Relaxed structures from a DFT study of Ga on Hf's site near the interface of amorphous HfO2 on amorphous InGaZn4O7

They can include metastable forms and reference structures, such as a clean host or a free molecule. Learned potentials proposed many of the starting structures, and made any amorphous part.

A periodic cell (Ga23Hf79In22O314Zn88, charge +3), relaxed in HSE06:
526
Lattice="11 11 0 -11 11 0 0 0 26.5684" pbc="T T T"
O -6.601 8.603 0.054
O 4.372 8.611 0.116
O -0.067 7.122 0.516
O 2.944 6.465 0.609
O 2.948 17.46 0.608
O -0.049 18.112 0.561
In 1.474 2.532 0.845
O -1.277 9.509 0.828
O -4.224 8.98 0.883
O 6.741 8.966 0.94
In 1.505 13.514 0.856
O -1.304 20.496 0.919
Zn 0.115 21.816 1.046
Zn -3.671 7.113 1.084
Zn 0.18 10.785 1.063
Zn -3.672 18.105 1.148
O -4.838 5.553 1.291
Zn -8.147 8.383 1.333
O -9.129 9.998 1.304
O -4.843 16.546 1.326
O 1.271 4.489 1.442
Zn 2.855 8.367 1.431
Zn -5.085 12.789 1.406
O 1.861 9.962 1.536
In -3.008 10.517 1.534
O -5.842 10.981 1.482
O 5.154 10.984 1.534
Zn 5.867 12.806 1.472
O 1.297 15.478 1.463
In 7.959 10.5 1.605
Zn 4.399 17.004 1.93
O -0.147 1.592 2.017
Zn 4.405 6.033 1.96
O -0.112 12.592 1.999
Zn -7.691 11.072 2.108
Zn -0.83 7.916 2.162
Zn 3.315 11.061 2.212
O -3.161 12.435 2.247
Zn -0.83 18.911 2.21
O 7.794 12.436 2.29
Zn 5.517 9.146 2.543
Zn -5.461 9.191 2.466
O -8.384 12.866 2.454
O 2.635 12.876 2.49
O -5.596 14.202 2.591
O 5.368 14.274 2.595
O -2.117 4.119 2.678
Zn -4.093 4.387 2.693
Ga -1.684 13.37 2.733
O -2.11 15.126 2.674
Zn -4.093 15.356 2.702
Ga -1.715 2.358 2.764
O -2.574 7.237 2.757
O -6.774 7.843 2.77
O -2.574 18.244 2.807
O 4.204 7.805 2.87
Zn 1.465 5.176 3.193
Zn 1.468 16.183 3.219
O 3.445 5.414 3.594
O 7.042 9.948 3.596
O -3.956 9.97 3.551
O 3.447 16.473 3.616
Zn 0.972 1.849 3.712
O 0.105 6.511 3.651
Zn 0.987 12.855 3.731
In -7.271 14.21 3.718
O 0.107 17.505 3.675
In 3.729 14.232 3.765
O -0.757 9.167 3.907
O -0.726 20.165 3.947
O -7.028 10.565 3.964
In -1.957 5.697 4.109
O 3.984 10.567 4.052
In -1.97 16.688 4.13
O 1.715 3.531 4.409
Zn -2.812 8.641 4.359
Zn 8.212 8.658 4.442
Zn -5.239 11.234 4.388
Zn 5.777 11.203 4.443
O 1.728 14.545 4.439
O -1.056 1.873 4.499
O -1.037 12.883 4.47
Ga 3.688 18.152 4.47
O -3.911 4.881 4.617
Ga 3.595 7.037 4.604
O 2.175 8.351 4.599
O -3.925 15.87 4.618
O 2.201 19.35 4.617
Zn -0.877 10.948 4.684
Zn 10.127 10.939 4.738
Ga 0.389 7.954 4.773
Ga 0.411 18.935 4.802
O -6.015 13.079 5.045
O -9.719 11.322 5.096
O 1.272 11.302 5.109
O 5.017 13.079 5.053
Ga 2.723 10.02 5.201
Ga -8.26 10.053 5.166
Zn -4.66 14.367 5.499
Zn 6.364 14.374 5.495
O -2.725 7.195 5.648
O -5.943 7.432 5.641
O 5.024 7.395 5.703
O -2.747 18.176 5.686
Zn 1.044 4.679 5.889
O -0.961 4.959 5.852
Zn 1.001 15.639 5.943
O -0.99 15.93 5.863
Zn -1.442 3.057 6.092
Zn -4.492 6.162 6.051
O 8.885 10.427 6.131
O -2.087 10.493 6.117
Zn -1.451 14.032 6.086
Zn -4.502 17.15 6.057
O 2.373 6.079 6.236
O 5.99 10.832 6.428
O -4.986 10.881 6.376
O 2.252 17.018 6.422
O 0.082 7.945 6.585
O 0.035 18.922 6.592
Ga 1.184 1.355 6.652
Zn -5.652 9.014 6.733
Ga 1.195 12.302 6.684
Zn 5.309 8.946 6.844
Zn -6.348 12.315 6.782
Zn 4.674 12.312 6.788
O -3.248 13.44 6.752
O 7.763 13.42 6.754
O 0.452 2.996 6.918
O 3.245 9.482 6.93
O -7.646 9.615 6.869
O 0.43 13.928 6.939
O -5.627 15.524 6.907
O 5.373 15.547 6.896
Ga -3.327 11.538 6.954
Ga 7.664 11.503 6.968
In -1.537 6.555 7.295
Zn -0.861 9.57 7.308
In -1.558 17.538 7.322
O 2.868 12.114 7.439
O -8.164 12.185 7.444
Zn -0.848 20.557 7.371
Zn 3.716 5.321 7.46
Zn 3.685 16.266 7.474
Zn 2.023 7.667 7.556
O 0.136 0.27 7.717
Zn 1.854 18.521 7.663
O 0.218 11.185 7.778
O -3.334 5.52 8.002
O -3.354 16.516 8.034
O -4.68 8.344 8.333
O 6.282 8.331 8.441
In -4.403 14.669 8.433
In 6.61 14.664 8.413
Ga 2.664 10.435 8.537
Ga -8.343 10.457 8.458
O 5.272 13.032 8.518
O -5.767 13.051 8.517
Zn 0.646 3.914 8.698
O -0.291 5.622 8.738
O -1.678 8.398 8.699
Zn 0.647 14.868 8.722
O -0.283 16.584 8.717
O 3.529 6.864 8.778
O 7.693 11.25 8.779
O -3.298 11.27 8.763
O -1.62 19.399 8.781
O 1.477 20.063 8.849
O 2.599 4.164 8.935
O 2.614 15.12 8.922
O 3.486 17.884 8.877
O 1.54 9.007 8.99
Zn 3.341 13.339 9.209
Zn -7.698 13.366 9.215
Ga 0.252 0.925 9.436
Zn -6.392 8.36 9.426
Ga 0.293 11.898 9.487
In -4.249 6.473 9.589
O -6.814 10.258 9.604
Zn 5.774 11.521 9.614
Zn -5.274 11.559 9.606
In -4.266 17.498 9.612
Zn 4.568 8.306 9.675
O 4.221 10.245 9.665
O -0.305 2.602 9.784
In -3.368 9.36 9.795
O -0.316 13.561 9.808
In 7.706 9.347 9.853
O -8.959 11.751 9.85
O 2.087 11.768 9.877
O 5.385 15.908 10.024
O -5.625 15.935 10.12
In -0.186 8.882 10.165
In -0.071 19.958 10.289
In 3.331 5.543 10.43
O -0.817 10.847 10.437
O 10.125 10.912 10.421
O -3.654 14.103 10.423
O 7.413 14.127 10.418
In 3.335 16.499 10.437
Ga -0.711 16.934 10.441
Ga -0.722 5.923 10.466
Zn -2.752 12.336 10.461
Zn 8.29 12.348 10.455
O -4.96 8.001 10.823
O -2.563 6.133 10.884
O -2.553 17.121 10.861
O 6.234 8.055 10.951
O 4.105 13.124 11.048
O -4.139 10.996 11.09
O 6.938 11.018 11.146
O -6.975 13.126 11.07
O 0.522 18.138 11.066
O 0.43 7.182 11.163
Zn 5.604 14.364 11.325
Zn -5.457 14.34 11.379
O -2.105 8.899 11.459
In -7.677 10.986 11.519
O -2.002 19.894 11.527
Zn -2.559 4.29 11.632
O 3.744 7.337 11.584
In 3.431 11.037 11.579
Zn -2.566 15.263 11.584
Zn -0.229 2.636 11.72
O -0.543 4.566 11.71
O -0.575 15.556 11.682
Zn -0.266 13.62 11.762
O -9.415 9.804 11.955
Zn 2.03 8.078 12.058
O 2.313 15.63 12.05
O 3.728 17.898 12.107
O 2.412 4.718 12.164
O 1.735 9.957 12.165
Zn 2.054 18.942 12.151
Zn -1.509 10.585 12.273
Zn 9.468 10.623 12.297
O -1.922 12.55 12.321
O 9.132 12.599 12.35
Zn -8.277 13.691 12.45
Zn 2.742 13.714 12.363
Zn -2.644 7.413 12.534
Ga -5.818 7.966 12.537
Zn -2.698 18.382 12.486
Ga 5.183 8.023 12.589
O -6.288 9.75 12.602
O 4.789 9.832 12.75
Zn -4.61 10.783 12.946
O 0.998 1.853 12.955
Zn 0.63 5.492 13.043
Zn 6.471 10.843 13.012
O 1.028 12.911 12.96
Zn 0.604 16.413 13.011
O 5.187 15.076 13.134
O -5.892 14.942 13.265
O 6.563 7.018 13.405
O -4.408 7.107 13.381
O -7.326 11.937 13.453
O 3.768 12.07 13.469
O -2.822 15.057 13.512
O -2.789 4.178 13.584
Zn 3.484 16.186 13.595
Zn -9.927 10.789 13.692
Zn 1.079 10.937 13.707
Zn 3.444 4.914 13.824
O 1.555 7.198 13.753
O -4.486 12.593 13.822
O 6.654 12.679 13.849
Zn -4.495 16.075 13.85
O 1.405 18.077 13.76
Zn -4.495 5.193 13.913
O -1.386 6.729 13.884
O -0.74 9.955 13.939
Ga -2.75 13.231 13.879
Ga 8.361 13.345 13.873
O -1.517 17.674 13.902
O -0.861 20.922 13.992
O -3.794 9.628 14.318
Zn -0.229 19.042 14.328
Zn -0.167 8.125 14.37
O 7.072 9.572 14.433
O 2.954 14.294 14.376
O 2.839 3.126 14.552
O 0.02 4.418 14.618
O 4.532 7.961 14.603
Zn -6.92 10.216 14.592
Hf 4.859 13.416 14.6
O -0.068 15.263 14.584
O -6.444 8.182 14.732
Zn 4.161 10.486 14.652
Hf -6.254 13.155 14.694
O -8.791 9.659 14.858
Hf 0.859 2.568 14.951
Hf 1.156 13.73 14.951
O -1.381 2.077 15.22
O 2.495 9.748 15.249
O -1.712 12.508 15.22
Hf -1.708 5.286 15.292
Hf -1.757 16.194 15.267
Hf 2.67 7.664 15.36
Hf -2.209 10.311 15.433
Hf 2.615 18.686 15.398
Hf 6.471 7.755 15.484
Hf -4.438 7.926 15.506
Hf 8.744 10.076 15.514
O -10.1 11.694 15.541
O 0.958 11.838 15.495
O 3.098 16.743 15.467
O 3.086 5.683 15.563
O -3.745 5.977 15.561
O -3.806 16.809 15.55
O -6.249 11.605 16.012
O 4.873 11.937 15.996
O 5.096 14.887 16.02
O -2.469 8.359 16.136
O 0.659 18.935 16.146
O 0.816 8.04 16.203
O -6.042 14.58 16.232
O -2.867 14.701 16.194
O -2.65 19.262 16.25
O -2.858 3.948 16.439
O 7.771 11.558 16.467
O -3.461 11.429 16.589
O 1.593 3.091 16.79
O -0.736 9.995 16.764
Hf 1.269 10.338 16.838
O 1.81 14.303 16.794
O -0.784 20.885 16.843
O 5.603 9.453 16.929
Hf -9.698 10.158 16.854
Hf 3.16 4.304 17.029
O -5.616 6.6 17.028
O 5.512 6.695 17.026
O -1.224 16.951 17.014
O -1.167 6.048 17.051
O -8.055 8.745 17.142
O -5.092 9.107 17.058
Hf -2.131 2.216 17.18
Hf 3.35 15.626 17.155
Hf -4.484 4.891 17.328
Hf -2.31 13.06 17.258
Hf -4.403 15.685 17.338
Hf -0.776 7.974 17.545
O 3.445 8.542 17.493
Hf 6.048 11.631 17.633
Hf -0.78 18.853 17.588
Hf -5.166 11.079 17.674
O 4.685 9.13 17.949
O 1.931 11.733 18.022
O -0.778 14.474 18.016
O -0.724 3.521 18.06
O -9.128 11.584 18.084
O 2.566 5.957 18.169
Hf -6.52 7.965 18.196
O 7.065 13.409 18.185
O -0.934 1.018 18.35
O -0.849 12.026 18.328
O -3.812 13.895 18.347
O 2.983 17.229 18.354
Hf 4.321 6.883 18.55
Hf 0.891 13.313 18.502
O 4.887 15.191 18.492
O -6.242 15.694 18.542
Hf 0.843 2.171 18.562
O 0.686 9.188 18.608
O -3.335 5.872 18.73
O -3.31 16.715 18.675
O 0.578 20.133 18.685
O -2.126 8.662 18.952
O -6.301 9.918 18.986
O -3.511 11.361 19.046
O -2.138 19.554 19
O 2.309 3.641 19.144
Hf -1.47 5.123 19.143
O 7.336 10.99 19.102
O 0.141 17.562 19.127
O 0.117 6.641 19.218
O -5.977 12.543 19.16
O 2.303 14.813 19.176
Hf -1.445 16.047 19.154
O 4.948 12.293 19.266
Hf 9.268 10.544 19.583
Hf -1.681 10.637 19.601
O -5.372 7.449 19.837
O 5.705 7.287 19.945
Hf 1.658 5.52 20.087
Hf -6.812 14.246 20.078
Hf 4.134 14.237 20.127
Hf 1.793 16.672 20.071
O -2.404 3.548 20.207
Hf -3.331 7.693 20.28
Hf 7.155 12.919 20.345
O 2.893 7.433 20.382
Hf 1.317 8.907 20.418
Hf -3.763 13.035 20.401
O -2.298 14.573 20.392
Hf -3.298 18.691 20.389
O 2.603 10.41 20.488
O 0.707 12.986 20.504
Hf 1.158 19.935 20.525
O 0.558 2.018 20.562
Hf -6.636 11.039 20.575
O -0.14 4.619 20.746
O -8.594 10.46 20.673
O -0.048 15.625 20.746
O 2.709 18.566 20.654
Ga 4.401 11.148 20.77
O 8.906 12.081 20.836
O -2.075 6.368 20.947
O -1.991 12.111 20.925
O -2.049 17.331 20.944
O -0.047 10.354 20.973
O -0.182 21.384 21.038
O 5.888 14.42 21.059
O -5.103 14.497 21.07
O 3.417 4.873 21.16
O -7.631 12.762 21.219
O 3.49 15.916 21.2
O -2.642 9.53 21.267
O 8.345 9.502 21.324
O 3.423 12.703 21.316
O -4.847 11.549 21.428
O 6.115 11.61 21.517
Hf -1.115 2.745 21.578
Hf -0.886 13.726 21.565
Hf -6.312 7.424 21.678
Hf 4.711 7.491 21.749
O 4.79 9.526 21.711
O -6.293 9.477 21.881
Hf 1.675 11.742 21.858
Hf -9.428 11.873 21.919
O -0.001 8.007 22.017
O -0.063 18.962 22.044
O -4.29 8.01 22.137
O 6.709 8.012 22.229
O 1.37 5.946 22.271
O 1.368 16.911 22.314
Hf -0.836 5.925 22.493
Hf -0.811 16.868 22.48
O -5.265 5.901 22.591
O 7.868 13.597 22.603
O 5.661 5.917 22.657
Hf -4.408 10.053 22.718
Hf 6.604 10.077 22.734
O -3.283 13.523 22.657
Hf -1.102 9.883 22.779
O 1.674 3.153 22.921
O 1.735 9.709 22.908
O -0.122 12.105 22.934
O 1.63 14.183 22.922
Hf 6.493 15.082 22.945
Hf -1.077 20.891 22.891
O -0.209 1.163 22.977
O -9.502 9.715 23.004
Hf -4.511 15.114 22.989
Hf 2.871 4.611 23.117
Hf 2.857 15.609 23.138
O -0.735 3.965 23.185
O -0.769 14.93 23.2
O 3.512 7.394 23.34
O 3.549 18.309 23.348
O -2.759 5.487 23.439
O -2.773 16.523 23.447
Hf 1.475 7.71 23.487
O -2.71 10.88 23.549
O 8.289 10.938 23.538
Hf 1.506 18.678 23.469
O -6.426 14.495 23.62
O 4.576 14.494 23.618
O -2.144 8.256 23.731
O -8.63 11.956 23.821
O 2.4 11.987 23.792
O -2.175 19.324 23.837
Hf -3.893 7.097 24.075
Hf 7.112 7.111 24.158
O -5.289 11.594 24.216
O 5.727 11.617 24.255
Hf 0.469 2.476 24.528
O -0.091 6.704 24.462
O -4.922 8.91 24.468
O 6.012 8.925 24.49
Hf 0.497 13.428 24.522
O -0.078 17.727 24.476
O -0.156 9.612 24.628
Hf -3.282 12.512 24.617
Hf 7.721 12.5 24.689
O 2.408 5.72 24.781
O 2.408 16.683 24.816
O -0.244 20.718 24.814
Zn -1.905 4.159 24.879
Hf -6.957 12.892 24.869
Hf 4.073 12.885 24.867
O 7.136 14.561 24.921
Zn -1.889 15.132 24.913
Hf 1.864 10.431 24.972
O -3.834 14.593 24.966
O -1.503 2.129 25.135
Hf -9.178 10.425 25.056
O -1.483 13.08 25.081
O -5.404 6.111 25.209
O 5.584 6.138 25.262
O 2.12 8.421 25.292
O 2.126 19.401 25.268
Hf -7.102 7.135 25.43
Hf 3.885 7.174 25.447
O 2.368 2.951 25.559
Hf -1.165 8.121 25.621
O 2.375 13.915 25.572
O -0.05 4.132 25.719
O -0.038 15.098 25.727
Hf -1.156 19.12 25.681
O -7.338 11.045 25.771
O 3.659 11.032 25.773
O -2.822 7.03 25.88
O -2.82 18.028 25.947
O 0.796 0.926 26.049
Hf -5.445 10.19 26.041
O 0.821 11.854 26.025
Hf 5.544 10.18 26.101
Zn 5.902 15.406 26.247
O -3.73 11.396 26.284
O 7.299 11.354 26.312
Zn -5.101 15.416 26.276
Hf 1.076 5.651 26.379
O -5.904 13.618 26.37
O 5.108 13.605 26.391
Hf 1.071 16.633 26.4
